{"compound": "gas-phase dissociative ionization e⁻ + WO2(OMe) → WO(OMe)⁺ + O + 2 e⁻", "method": "r2SCAN-D4//ωB97X-D3(BJ)", "remark": "not checked against measurements; a ground state's spin is unsure", "thermodynamic energy threshold E_thr at 0 K [eV]": 15.06}
{"compound": "interstitial F at the asymmetric 52.2° grain boundary (3 -4 0)/(2 -11 10) (Σ75) in fcc Cu", "system": "site ranked 21 of 62 from the most stable by a learned potential, 1.04 solute atoms per nm²", "method": "r²SCAN", "remark": "the solute changed the boundary's structure; may depend on the cell's size", "shortest F–Cu interatomic distance [Å]": 2.06, "Bader charge of the F solute [e]": -0.78, "fluorine solute atomic volume from Voronoi tessellation [Å³]": 11.0}
{"compound": "amorphous TiO2 with 4.1 OH per nm²", "system": "H2O adsorbed on a full inhibitor layer of aniline (bound by aniline + OH* → C6H6N* + H2O; 2.7 per nm²), 1.46 nm² cell", "method": "transition-state theory on HSE06-D3(BJ)//r2SCAN+rVV10", "remark": "r2SCAN+rVV10 missed its lab check on layers' densities and losses; one patch of a glass that a learned potential made", "Arrhenius activation energy of molecular desorption at 250 °C [eV]": 0.51, "decadic logarithm of the molecular desorption rate constant in s⁻¹ at 150 °C": 10.0, "decadic logarithm of the molecular desorption rate constant in s⁻¹ at 250 °C": 11.2, "decadic logarithm of the molecular desorption rate constant in s⁻¹ at 350 °C": 12.0, "decadic logarithm of the molecular desorption rate constant in s⁻¹ at 450 °C": 12.5}
{"compound": "Σ51 (1 1 10)[1-10] symmetric tilt grain boundary in bcc Mo", "method": "PBEsol", "remark": "not checked against measurements", "ideal work of separation [J/m^2]": 5.41}